r²SCAN on r²SCAN+rVV10 geometries run on hydroxylated monoclinic ZrO2(-111), with 4.5 bridging OH per nm², surface Zr atom (bonded to 6 O, and to O of the adsorbate; 1.6 Å below the adsorbate-free surface's top heavy atom) beside intact adsorbed Mo(CO)6, coverage 0.75 per nm² finished: net Bader charge of the zirconium atom in the ground state = 2.63 e, atoms-in-molecules (AIM) charge on Zr with the core vacancy present and its charge counted = 2.69 e
r²SCAN+rVV10 run on porous organosilicate glass (SiCOH) with two methyl groups to three Si (modelled as Si27C18O45H54), reaction Si-CH3 + HF → Si-F + CH4 of one molecule with one Si-CH3 bond, at one 1.84 Å bond picked as typical, with the attacked Si bonded to 3 O and 1 C, and the leaving C to 3 H and 1 Si at angles of 110°, 111° and 112° to the bond, in the product (remark: the glass is a bond-switching model) finished: QTAIM charge of the attacked Si center = 3.28 e, net atomic charge of the molecule's F from Bader analysis = -0.85 e
scalar-relativistic r²SCAN run on silicon–arsenic neutral-atom pair in isolation, lowest-energy state found, classical scattering from the repulsive branch, Si incident on As at rest, as a function of laboratory energy (remark: not checked against measurements) finished: nuclear stopping cross section at 137 eV = 179 eV Å², nuclear stopping cross section at 412 eV = 310 eV Å², nuclear stopping cross section at 1375 eV = 526 eV Å², nuclear stopping cross section at 4125 eV = 731 eV Å²
transition-state theory on rev-vdW-DF2//r²SCAN+rVV10 run on amorphous SiO2 with 4.1 OH per nm², reaction OH* + phenol → OPh* + H2O, 1.45 nm² cell, gas at 10 Pa (remark: this method missed its lab check on sticking probabilities; one patch of a glass that a learned potential made; the adsorbed and transition states count from slightly different forms of the surface; the slab has a lower form) finished: log₁₀ of the net reaction rate per surface site (s⁻¹) at 150 °C, side reactions ignored = -4.9, log₁₀ of the net reaction rate per surface site (s⁻¹) at 250 °C, side reactions ignored = -4.2, log₁₀ of the net reaction rate per surface site (s⁻¹) at 350 °C, side reactions ignored = -3.6, log₁₀ of the net reaction rate per surface site (s⁻¹) at 450 °C, side reactions ignored = -3.2
r²SCAN+rVV10 run on tBuNH2 adsorbed on bare TiN(100), intact molecule, surface coverage 0.86 nm^-2 finished: energy cost of deforming the surface to its adsorbed geometry = 0.08 eV, adsorbate strain energy (distortion/interaction analysis) = 0.04 eV, interaction term of the adsorption energy, with adsorbate and surface in their deformed geometries = -1.33 eV, non-local dispersion part of the adsorption energy = -0.42 eV
rev-vdW-DF2 on r²SCAN+rVV10 geometries run on hydrogen-free a-SiOC containing 9 at.% carbon (Si₄₂C₁₀O₆₄ cell), one NH3 molecule, most stable location in one simulation box, center-to-nearest-atom distance in undisturbed glass: 2.38 Å, shortest contact: N···Si 1.97 Å (remark: not checked against measurements; the glass is a bond-switching model; for the intact gas, which may also react with the glass) finished: E(host + dissolved gas) − E(host) − E(free gas) = -1.24 eV
hybrid DFT (HSE06) run on sapphire (alumina), point defect Sb_Al, charge +1, spin 1/2, about C3 symmetry, nucleus: O with 3 Al at 1.85 to 1.97 Å and 1 Sb at 2.04 Å, 2.04 Å from the atom with the most spin, mean of 3 alike (remark: this charge is never the stable one) finished: p-projected spin magnetization within the atom's PAW sphere = 0.130 electrons
r²SCAN+rVV10 run on a free-standing (111) film of 8 cation layers cut from polar orthorhombic (Pca21) HfO2, polar axis c, with 1 × (OH⁻ added on the positive face and H⁺ added on the negative face) per 45 Å² cell (remark: not checked against measurements) finished: Δd_7,8/d_bulk (cation layers counted from the positive-polarization face) = -0.4 %
scalar-relativistic MP2 run on tantalum–thallium neutral-atom pair in isolation, lowest state identified, spin-unrestricted SCF (remark: unlike r2SCAN's) finished: excess of α over β electrons at an interatomic distance of 1.8 Å = 0.00, excess of α over β electrons at an interatomic distance of 2 Å = 0.00, excess of α over β electrons at an interatomic distance of 2.2 Å = 0.00, excess of α over β electrons at an interatomic distance of 2.4 Å = 0.00
rev-vdW-DF2 run on COOH on Mo(110) with 8.9 preadsorbed Cl atoms per nm², lateral cell area: 1.12 nm² (remark: this method missed its lab check on clean surfaces; the layer rearranges into a higher form than its reference, and a lower one may exist) finished: reaction energy to form it from the gases H₂O, CH₄ and H₂ = 2.06 eV, adsorption energy penalty vs. the clean surface (positive = weaker binding) = 1.51 eV
ωB97M-V//ωB97X-D3(BJ) run on dissociative electron ionisation of an isolated ZrOBr molecule into ZrBr⁺, atomic oxygen and 2 outgoing electrons (remark: not checked against measurements) finished: thermochemical threshold at 0 K = 14.27 eV
r²SCAN+rVV10 run on clean GaN(000-1)-2×2 with Ga adatoms, reaction N2H4(g) → N2H3* + H* (dissociative adsorption; N2H3 goes to the Ga adatom and H to the N rest atom) at an adatom and the nearest rest atom (bare Ga and bare N), 1.05 nm² cell finished: ZPE shift of the forward reaction barrier, from the adsorbed state = -0.15 eV, difference in zero-point energy between the transition state and the separated reactants = -0.06 eV, change in the pre-reaction adsorption energy on including ZPE = 0.10 eV, ZPE(product) − ZPE(separated reactants) = 0.04 eV
RPBE//rev-vdW-DF2 run on RhCl(CO)/Rh(211) (remark: the same calculation in rev-vdW-DF2 missed its lab check) finished: formation energy E_f with respect to solid rhodium and gaseous CH₄, H₂O, HCl and H₂ = 0.43 eV
r²SCAN+rVV10 run on Gd–Ce co-doped polar o-phase HfO₂ (Pca2_1) with Gd on 6.25% and Ce on 3.12% of cation sites, compensated by vacancies on 1.56% of O sites, stress-free, one Hf₂₉Gd₂CeO₆₃ SQS, most favourable unconstrained ferroelectric reversal path identified in a cell of 32 f.u. (remark: not checked against measurements) finished: polarisation switching barrier = 54.4 meV per formula unit
r²SCAN+rVV10 run on otherwise clean Si(001) 2×1 surface with one Ge atom in the nearest equivalent outermost-layer site not bonded to the site, reaction Cl* + H* → HCl(g) (recombinative desorption) at the two atoms of one dimer (Si-Cl and Si-H), lateral cell area of 2.36 nm² (remark: not checked against measurements) finished: overall reaction energy, products separated = 2.90 eV
ωB97M-V/SMD//B3LYP-D4 run on aqueous Si-Sn scission with F⁻ as the etching species (Si(OH)₃-SnH₃ cluster for SiGeSn), extra explicit waters: 3, etchant: 1 M, mechanism: associative (remark: this method missed its lab check; the change with temperature is unreliable) finished: Gibbs energy of activation at 80 °C taken as the largest increase from the reactants or any preceding minimum = 42.9 kJ mol⁻¹, log10 of the pseudo-first-order Eyring rate constant per bond in s⁻¹ at 80 °C and 1 mol/L etchant = 6.5
PBE0-D3(BJ) run on gas-phase reaction Hf(OtBu)4 + NH3 → Hf(NH2)(OtBu)3 + tBuOH finished: magnitude of the imaginary frequency at the transition state = 765 cm⁻¹, length of the N-H bond being cleaved at the first-order saddle point = 1.390 Å, length of the Hf-O bond being cleaved at the first-order saddle point = 2.218 Å, internuclear distance of the partially formed O-H bond in the activated complex = 1.125 Å, internuclear distance of the partially formed Hf-N bond in the activated complex = 2.239 Å
ωB97M-V//r²SCAN+rVV10 run on amorphous Ta2O5 with 4.7 OH per nm², reaction [C2H5O]* + HfCl4 → Cl* + [C2H5O]HfCl3 at a full inhibitor layer of ethanol (bound by EtOH + OH* → C2H5O* + H2O; 4.7 per nm²), 1.27 nm² cell (remark: not checked against measurements; from a constrained structure, not a true saddle; one patch of a glass that a learned potential made; the products lie above the transition state; the slab has a lower form; the top may be a constrained point on the way into the layer) finished: transition-state energy relative to the separated reactants = -0.43 eV
hybrid DFT (HSE06) run on Ca2Pd3Ge in R-3m, r2SCAN structure finished: vF (Fermi-surface average) = 8.57 ×10⁵ m/s
ωB97M-V/SMD//B3LYP-D4 run on the aqueous cleavage of the Si-H bond of Si(SiH3)(SnH3)(OH)-H (a cluster model of SiGeSn) by OH⁻, 3 further explicit waters, etchant at 1 mol/L, associative path (remark: this method missed its lab check) finished: electronic complexation energy (reactant complex minus separated reactants) = -81.6 kJ mol⁻¹, electronic energy of the Si–O bond-forming first transition state with respect to the separated reactants = -42.9 kJ mol⁻¹, electronic energy of the first intermediate (adduct) relative to the separated reactants = -65.5 kJ mol⁻¹, Eel(TS2, Si–H cleavage) − Eel(separated reactants) = -23.9 kJ mol⁻¹, electronic energy of the second intermediate (bond cleaved, new group on the central atom) relative to the separated reactants = -34.2 kJ mol⁻¹, electronic energy change from the separated reactants to transition state 3 (hydrogen transfer) = -34.1 kJ mol⁻¹
DFT (r2SCAN) run on carbon in No. 227, arsenic impurity on a carbon site at a pure-edge Lomer dislocation, Burgers vector 1/2⟨110⟩, line along ⟨110⟩, glide plane (001), core structure: 5/7 ring, one defect per 10.1 Å of line (remark: the crystal between the cell's cores is strongly sheared) finished: nearest-neighbour distance of As in the bulk, charge state +1 = 1.76 Å, q_Löwdin(As), bulk, defect charge +1 = 1.35 e
RPBE run on MeNH2 adsorbed on bare RuAl(110), coverage 1.00 per nm², intact finished: shortest adsorbate–surface N–Ru distance = 2.29 Å
DFT (r2SCAN) run on calcium fluoride in No. 225, fluorite phase, (111)[112̄] shear deformation with the remaining strain components free to relax (remark: past the first instability in r2SCAN) finished: strain perpendicular to the slip plane at a shear strain of 28% = 0.5 %
ωB97M-V//ωB97X-D3(BJ) run on gas-phase dissociative electron attachment e⁻ + SiMe3(O2CH) → SiMe2(O2CH) + CH3⁻ (remark: not checked against measurements) finished: thermochemical threshold at 0 K = 3.91 eV
TASK on r²SCAN geometries run on Si (Fd-3m) with Sb on 1.85% of the Si sites (9.2×10²⁰ cm⁻³), periodic array of neutral dopants, at the undoped r2SCAN lattice, no spin-orbit coupling (remark: not checked against measurements) finished: Fermi energy measured from the bottom of the conduction band in the dopant-free host with as many added electrons and a uniform neutralizing background = 0.270 eV
r²SCAN+rVV10 run on adatom of Au on the Se face of free-standing Janus 2H-WSSe monolayer (remark: not checked against measurements) finished: binding energy of the free neutral atom to the sheet (positive if bound) = 0.93 eV
hybrid DFT (HSE06) run on amorphous indium gallium zinc oxide (In:Ga:Zn = 1:2:1 in atomic ratio) with interstitial oxygen, at a site where it rests at charge 0 as a peroxide ion, with O bonded to Zn at 2.08 Å, Ga at 2.17 Å, In at 2.22 Å, and O bonded to Ga at 2.12 Å, In at 2.18 Å (remark: a learned potential made the glass; not checked against measurements, and a related check on crystals missed; one site in one model) finished: (0/2-) thermodynamic transition level above the valence band edge = 1.30 eV
r²SCAN+SOC run on LiRuGa2 in Fm-3m (remark: not checked against measurements) finished: G/A (ballistic) across (001) = 0.850 ×10¹⁵ S/m², G/A (ballistic) across (110) = 0.848 ×10¹⁵ S/m², G/A (ballistic) across (111) = 0.842 ×10¹⁵ S/m², mean ballistic G/A, averaged over all planes = 0.849 ×10¹⁵ S/m²
RPBE run on a single Pt adatom on Cu(111), unreacted with the surface (remark: the same calculation in r2SCAN+rVV10 missed its lab check) finished: energy released on adsorbing a free atom from vacuum (positive if exothermic) = 3.83 eV
ωB97M-V//ωB97X-D3(BJ) run on the gas-phase reaction MoH2Cp2 + Si(O)(OSiH3)2 → MoH(OSiH(OSiH3)2)Cp2, second reactant: a molecular model of a silanone, which is an Si=O; surface modeled: silica finished: transmission coefficient κ (Eckart tunneling, highest TS, 100 °C) = 1, transmission coefficient κ (Eckart tunneling, highest TS, 200 °C) = 1, transmission coefficient κ (Eckart tunneling, highest TS, 300 °C) = 1, transmission coefficient κ (Eckart tunneling, highest TS, 400 °C) = 1
DFT (PBEsol) run on Si substituting for Ni at the coincidence interface of Si-terminated NiSi2(111) with Ti-terminated TiN(111), antisite coverage of 1 per 0.88 nm², lattice matching 7:12 (surface cells), θ = 10.9°, ε(TiN) = -2.8%, -2.8% (remark: the same calculation in r2SCAN missed its lab check; an idealized interface, with no sites tried inside the TiN; the conductor would break within itself first) finished: Rice–Wang change in the work of separation per antisite atom on the TiN fracture surface (negative if embrittling) = 0.14 eV
DFT (r2SCAN) run on Hg₂K in No. 74, structure optimized with r2SCAN, axes chosen so that c > b > a finished: G/A (ballistic) across (001) = 0.371 ×10¹⁵ S/m², G/A (ballistic) across (100) = 0.412 ×10¹⁵ S/m², G/A (ballistic) across (010) = 0.458 ×10¹⁵ S/m², G/A (ballistic) across (110) = 0.424 ×10¹⁵ S/m², G/A (ballistic) across (101) = 0.396 ×10¹⁵ S/m², G/A (ballistic) across (011) = 0.401 ×10¹⁵ S/m²